Calculated properties

- five-coordinate site of α-AlF3(01-12), ligand transfer F* + SnCl4 → Cl* + SnFCl3, which hands Cl to a top Al atom (originally bonded to 5 F), 1.92 nm² cell: rev-vdW-DF2//r2SCAN+rVV10 (remark: r2SCAN+rVV10 missed its lab check on barriers; a higher saddle may lie on the way; no saddle was found; the ligand ends on another atom) Ea,overall (largest rise from any state to a later one, incl. desorption) 1.78 eV
- gaseous Cu(acac), acac: acetylacetonate: ωB97X-D3(BJ) total dipole moment 0.51 D
- H-terminated Si(100)-(2×1) (one H per dimer atom), adsorbed product of the step Si-H* + Sn(NMe2)4 → Si-Sn(NMe2)3* + HNMe2, coverage 0.85 per nm²: r2SCAN on r2SCAN+rVV10 geometries (remark: the product may have lower forms) ΔVL on adsorption with respect to the adsorbate-free substrate -0.05 eV
- gaseous TaCl5(OH2), name: aquapentachlorotantalum: PBE0-D3(BJ)//ωB97X-D3(BJ) (remark: not checked against measurements) ionization energy without geometry relaxation 10.30 eV, adiabatic ionisation potential (AIP) 9.66 eV, EA (vertical) 2.00 eV, adiabatic electron affinity (AEA) 2.34 eV, vertical electron detachment energy of the anion 2.71 eV
- bare monoclinic WO3(001), ordered monolayer of the alcohol C18H38O (R-OH → RO* + H*, R = octadecyl, H* on a surface anion): r2SCAN+rVV10 on rev-vdW-DF2 geometries (remark: not checked against measurements; a small difference, which magnifies errors; at one density or more, protons moved, so the layer isn't quite the equation's product) differential reaction energy per molecule from 1.84 to 3.69 molecules/nm² (negative = favorable) -2.9 eV
- isolated system of one neutral beryllium atom and one neutral technetium atom, lowest electronic state found, spin-unrestricted: scalar-relativistic Hartree-Fock (remark: unlike r2SCAN's) excess of α over β electrons at an interatomic distance of 1 Å 3, excess of α over β electrons at an interatomic distance of 2 Å 5
- polar orthorhombic (Pca21) Hf0.5Zr0.5O2 with Ti on 6.25% of the cation sites, clamped to the polar phase's (001) plane at +1% biaxial strain, in its own lowest orientation, one quasi-random Hf15Zr15Ti2O64 cell: r2SCAN+rVV10 (remark: not checked against measurements) shortest axis of the pseudocubic unit cell 4.999 Å, bpc (apc ≤ bpc ≤ cpc) 5.069 Å, largest pseudocubic lattice parameter 5.295 Å
- gas-phase silylation Rh(C2H4)2(acac) + SiH4 → Rh(C2H4)2(SiH3) + Hacac, Hacac: acetylacetone (enol), acac: acetylacetonate: transition-state theory with Eckart tunneling on PBE0-D3(BJ)//ωB97X-D3(BJ) (remark: not checked against measurements) log10 k_HPL at 100 °C (k in cm³/molecule/s) -25.1, log10 k_HPL at 200 °C (k in cm³/molecule/s) -22.3, log10 k_HPL at 300 °C (k in cm³/molecule/s) -20.4, log10 k_HPL at 400 °C (k in cm³/molecule/s) -19.1
- aqueous [BaCl(H2O)7]⁺, distorted dodecahedral, singlet: ωB97M-V/SMD//B3LYP-D4 with no outer waters IAO partial charge of Ba 1.84 e, IAO atomic charge of the chlorine ligand -0.81 e, mean net charge per inner-sphere water molecule in the intrinsic atomic orbital basis 0.00 e, net atomic charge of the most positive H from IAO population analysis 0.425 e
- isolated system of one neutral helium atom and one neutral xenon atom, lowest electronic state found, head-on collision, by centre-of-mass energy: scalar-relativistic ωB97M-V (remark: the same calculation in r2SCAN missed its lab check on noble gases' repulsion below 80 eV) minimum approach distance at an energy of 1000 eV 0.2927 Å, minimum approach distance at an energy of 3000 eV 0.1684 Å
- Al(CH3CH(CH2)CH3)2I adsorbed on the Al-terminated Al3Ti(110) surface: optB88-vdW//rev-vdW-DF2 (remark: the same calculation in rev-vdW-DF2 missed its lab check; some starts fell apart, so it may be short-lived) adsorption energy ΔE_ads (exothermic negative) -1.50 eV, ΔEf [Al(s), CH4(g), HI(g), H2(g) reference] 2.39 eV
- the gas-phase dissociative electron attachment e⁻ + InClBr → InBr⁻ + Cl: CCSD(T)//ωB97X-D3(BJ) (remark: not checked against measurements) thermochemical threshold at 0 K 1.29 eV
- freestanding ZrO2 membrane with (011) faces and 3 cation layers, derived from the antipolar orthorhombic Pbca polymorph, indexed on a 10.1 × 5.3 × 5.1 Å cell, bare: HSE06 on r2SCAN+rVV10 geometries (remark: not checked against measurements) ΔE_bulk of the parent phase relative to the m-phase (P21/c) 55.1 meV per cation
- Pt (platinum) (Fm-3m, #225), freestanding 3.05 nm (110) film, 22 atomic layers, 300 K, current along [1-10]: RPBE on rescaled PBEsol geometries (remark: not checked against measurements) ballistic conductance per unit width at E − EF = -0.2 eV 70.2 G₀/nm, ballistic conductance per unit width at E − EF = -0.1 eV 74.3 G₀/nm, ballistic conductance per unit width at E − EF = +0.1 eV 62.1 G₀/nm, ballistic conductance per unit width at E − EF = +0.2 eV 52.1 G₀/nm
- a parallel bilayer of SnSe2 on GaSe in AbbA CaB stacking, sites lettered from the bottom, anions in capitals, strained to a common lattice: rev-vdW-DF2 (remark: not checked against measurements) absolute VBM position (referenced to the vacuum above) -5.859 eV, conduction band edge Ec relative to the vacuum level on the upper side -5.465 eV
- Ir_4/MgO(100) (clean surface), lowest flat-lying form: r2SCAN+rVV10 (remark: the flat form isn't level) smallest Ir-Ir separation within the cluster 2.38 Å, nearest-neighbor distance to a surface O atom 2.06 Å, Bader net charge on the supported cluster (positive = electron-deficient) -0.57 e, total Hirshfeld spin moment of the cluster 0.0 μ_B, adhesion energy of the cluster to the support, without cluster relaxation energy (positive = attractive) 3.98 eV
- sinoite (disilicon dinitride oxide), Ru_Si center: r2SCAN with HSE06 band edges (remark: less sure for a partly filled d or f shell; an unsure finite-size correction; a charge may not be stable; the host's gap may be too narrow) (3−/2−) defect level above the top of the valence band 5.15 eV, (3−/2−) defect level below the bottom of the conduction band 1.47 eV
- N DB with three Ga back bonds near the SiO2/GaN interfaces on the polar faces, 0.9 Å into the GaN from interface 2, the N face, (000-1), of GaN against SiO2, total charge +1, reaction: N-H + H on an anion → bare N + H2: HISS + transition-state theory with a kT/h prefactor (remark: one path at one site in one model; more than one step, with one saddle converged; the reactants have a lower arrangement; a lower spin state wasn't relaxed; not checked against measurements) log₁₀ of the forward reaction rate (s⁻¹) including zero-point energy at 125 °C -58.1, log₁₀ of the forward reaction rate (s⁻¹) including zero-point energy at 400 °C -28.8
- Ti3SiC2 (titanium silicocarbide) (P6_3/mmc, #194), Cu interstitial migration: PBEsol on r2SCAN geometries (remark: not checked against measurements) migration energy in the (001) plane 0.44 eV, upper bound on the barrier to 3D long-range migration, Em 6.73 eV, formation energy of the highest transition state for Cu migration, referenced to bulk Cu 1.17 eV
- Si0.5Ge0.5(100)-(2×1), with one H on each dimer atom, etch step H(g) → H (on its neighbour Ge), with the surface's Ge-Ge parted (the first reaction of H• near the Ge-Ge back bond of (*Ge)2GeH2; once the site has reacted with 1 H2), 1.22 nm² cell: rev-vdW-DF2//r2SCAN+rVV10 (remark: not checked against measurements; one random arrangement of the alloy) reaction energy from the separated reactants to the product -1.02 eV
- an extra Sr atom in hydrogenated amorphous silicon carbonitride (SiCN:H) with 39% H, Fermi level at mid-gap: PBEsol on r2SCAN geometries (remark: not checked against measurements; the glass is a bond-switching model; no lower charge was tried) stable charge state q 0.00 e
- Fd-3m germanium host with indium impurities at 3.12% occupancy of the Ge site (1.4×10²¹ cm⁻³), periodic array of neutral dopants, at the undoped r2SCAN lattice, no spin-orbit coupling, conduction band edge taken at L: TASK on r2SCAN geometries (remark: not checked against measurements) ΔE of the lowest split CBM level (doped minus undoped) 0.051 eV, unfolding weight of the lowest-energy CBM sublevel 72 %, doping-induced energy shift of the second level from the bottom of the split CB edge manifold 0.404 eV, fraction of conduction-band-edge spectral weight in the second lowest of the split levels 18 %
- isolated system of one neutral sulfur atom and one neutral nickel atom, lowest electronic state found, classical scattering by the repulsive part of the potential, by centre-of-mass energy: scalar-relativistic CCSD(T) (remark: not checked against measurements) transport cross-section σtr at E = 100 eV 2.85 Å²
- isolated system of one neutral iodine atom and one neutral thallium atom, lowest electronic state found, relative to the separate atoms: scalar-relativistic CCSD(T) (remark: not checked against measurements; lacks spin-orbit coupling, which matters here) interaction energy ΔE_int at 1.2 Å 156.8 eV, interaction energy ΔE_int at 1.3 Å 102.9 eV, interaction energy ΔE_int at 1.4 Å 68.18 eV, interaction energy ΔE_int at 1.5 Å 45.36 eV, interaction energy ΔE_int at 1.6 Å 30.07 eV, interaction energy ΔE_int at 1.8 Å 12.42 eV
- SiO2 (amorphous, dried, strained and exposed Si, free OH: 1.4/nm²), C atom (bonded to 2 H, O and C) of intact adsorbed BuOH, coverage 0.69 per nm²: r2SCAN ΔSCF on r2SCAN+rVV10 geometries (remark: not checked against measurements; one small patch, and a learned potential made the glass; the surface is metastable, as it has a lower form) core-level C 1s binding-energy shift (relative to C bonded to 2 H, O and C in gaseous BuOH) 1.13 eV, initial-state part of the C 1s shift (relative to C bonded to 2 H, O and C in gaseous BuOH) 1.94 eV, final-state (screening) part of the C 1s shift (relative to C bonded to 2 H, O and C in gaseous BuOH) -0.81 eV
- Ti(NH2)(HF)F2(a) → Ti(NH2)F2(a) + HF(a), TiN(100), N/Ti termination: optB88-vdW//rev-vdW-DF2 (remark: the same calculation in rev-vdW-DF2 missed its lab check; freeing the products takes more than this barrier; a reactant or product has no intact minimum) activation energy from the adsorbed reactant 0.30 eV
- Al3Sc (scandium trialuminide) (Pm-3m, #221), Ru_Al center, rich limits set by the pure elements or spontaneous vacancies, ignoring other compounds: r²SCAN (remark: not checked against measurements) defect formation energy of dissolved Ru, Al-rich chemical potentials, bulk Ru reference -0.56 eV, defect formation energy of dissolved Ru, Sc-rich chemical potentials, bulk Ru reference -1.22 eV
- scission of surface-bound COOH into surface-bound CO and OH on Ru(10-11): RPBE//rev-vdW-DF2 (remark: not checked against measurements) reaction energy at infinite separation of the adsorbed species -0.98 eV
- the gas-phase reaction Al(CH3CH(CH2)CH3)2(N(CH3)2) → Al(CH3CH(CH2)CH3)(N(CH3)2)(CH3) + CH3CHCH2: ωB97M-V//PBE0-D3(BJ) (remark: this method missed its lab check on main-group barriers) enthalpy of activation at 298 K for a single step 177.2 kJ mol⁻¹
- Zr_Mo–V_S complex in free-standing monolayer 2H-MoS2: HSE06 (remark: the spin is unsure; such sites, shapes and spins missed their lab check) overall spin moment when the charge is +1 3 μ_B, overall spin moment when the charge is 0 2 μ_B
- gas-phase dissociative ionization e⁻ + Si(nPr)F2 → Si(nPr)F⁺ + F + 2 e⁻: PBE0-D3(BJ)//ωB97X-D3(BJ) (remark: not checked against measurements) thermochemical threshold at 0 K 13.29 eV
- amorphous In-Ga oxide (In:Ga = 1:1), In atom (bonded to 5 O at 2.02 to 2.22 Å), defect-free, quenched sample 3: LAK on r2SCAN geometries (remark: such values missed their lab check, which had only other elements; a learned potential made the glass) ¹¹⁵In quadrupolar coupling constant C_Q -310 MHz